Q: What does HSE06+D3(BJ) give for hexagonal MoS4W (P-6m2, hexagonal) (remark: without LO-TO splitting)?
A: The highest-frequency Γ mode without LO–TO splitting is 503 1/cm.

Task: estimate the DFT-PBEsol result for tetragonal BaLiSr (I4mm, tetragonal).
Answer: theoretical band gap 0.00 eV